Simulation summary

v2-sregTM run on Ni3Ga2Al [P4/mmm], (110)-oriented surface, 8.1 Å film finished: electron work function = 4.8 eV